Computed values

the aqueous cleavage of the In-O bond of In(OH)2(H2O)-OIn(OH)2(H2O) (a cluster model of In2O3) by H2PO4⁻, 3 further explicit waters, etchant at 1 mol/L, a path on which the metal first binds the new group; r²SCAN-D4/SMD//B3LYP-D4 (remark: this method missed its lab check; the change with temperature is unreliable; the metal has fewer neighbors than in many solids, so may react far more easily than its film; the metal may hold too few waters; ωB97M-V's barriers on metals are below measured ones; forms with a further bridge, which can be much lower, were left out); log10 of the Eyring rate per bond in s⁻¹ (80 °C, 1 mol/L of etchant): 5.9; log10 of the Eyring rate per bond in s⁻¹ (160 °C, 1 mol/L of etchant): 7.1
aqueous GeF3-H + HF reaction (Ge-H cleavage), 3 extra explicit H2O, [etchant] = 1 M, associative pathway; DLPNO-CCSD(T)/CBS//B3LYP-D4 plus ωB97M-V/SMD solvation (remark: this method missed its lab check; the change with temperature is unreliable; ωB97M-V's barriers for Ge and SiGe are far above those from measured etch rates); log10 of the Eyring rate per bond in s⁻¹ (80 °C, 1 mol/L of etchant): -4.7
aqueous cleavage of the Zn-O bond of Zn(OH)(H2O)2-OZn(OH)(H2O)2 (a cluster model of an oxide of In, Ga, Zn or Sn, such as IGZO or ITO) by oxalic acid, 1 M etchant, 3 more waters treated explicitly, bond from the metal to the incoming group forms first; r²SCAN-D4/SMD//B3LYP-D4 (remark: this method missed its lab check; the change with temperature is unreliable; the metal has fewer neighbors than in many solids, so may react far more easily than its film; the metal may hold too few waters; ωB97M-V's barriers on metals are below measured ones; forms with a further bridge, which can be much lower, were left out); log10 of the Eyring rate per bond in s⁻¹ (80 °C, 1 mol/L of etchant): 9.4
oxidation of the Si-Si linkage in Si(OH)3-SiH3 (a molecular model of silicon) in aqueous media with H2O2 as the oxidant, 1 M etchant, +4 explicit H2O, multi-step oxidation; PBE0-D3(BJ)/SMD//B3LYP-D4 (remark: this method missed its lab check; the change with temperature is unreliable); log10 of the Eyring rate per bond in s⁻¹ (80 °C, 1 mol/L of etchant): -0.7